Q: What does PET-OMat-S (machine-learned potential) give for monoclinic GaZnAg3Mg [P21/m] (remark: without LO-TO splitting)?
A: The highest optical phonon frequency at Γ is 225 cm-1.

Task: estimate the DFT-PBEsol result for hexagonal AlPt2Y3Mg3 [P-62m] (remark: without LO-TO splitting).
Answer: highest optical phonon frequency at Γ 332 cm-1